| crystal | space group | system | functional | remark | result |
|---|---|---|---|---|---|
| B4PAs2Sb | R3m | - | PET-MAD-S 1.6 (machine-learned potential) | - | average volume per atom 14 Å3/atom |
| AlInTe₃ | #36 | - | r2SCAN+D3(BJ) | - | enthalpy of formation -0.4 eV/atom |
| GaLaSe₂ | #6 | - | HSE06 | - | computed largest eigenvalue gap in the neighborhood of the Fermi level 0.809 eV; computed gap between the highest occupied and lowest unoccupied levels 0.809 eV |
| ordered Mg₀.₂₅Zn₀.₇₅Se | #215 | neutral magnesium vacancy (VMg), 32 atoms per supercell | HISS | - | computed largest eigenvalue gap in the neighborhood of the Fermi level 2.788 eV; computed gap between the highest occupied and lowest unoccupied levels 0.000 eV |
| F₈Mg₂NiZn | #2 | - | HSE06 | - | magnetic moment 0.2 μB per atom |
| AgP₂ScSe₆ | #163 | nanosheet, 1L | rVV10 | - | E_vac − E_VBM 5.8 eV |
| Ag₃Co₅ | #156 | zinc-on-cobalt substitution (ZnCo) (site 5 of 5), Zn doping level: 5% | r2SCAN | doubtful: the cells may differ in a second way, such as a distortion that only some of them made, so their differences needn't come from the stated change | a-axis length 2.673 Å; cell length c 17.45 Å; average nearest-neighbor distance at the 12-coordinate dopant site 2.728 Å; relative change in volume per atom 0.757 % |
| CuIn₅Y | #123 | neutral indium-on-copper antisite defect (InCu), 28-atom supercell, elemental reference states | N12 | doubtful: it includes the strain energy of another functional's geometry | formation enthalpy 1.0 eV |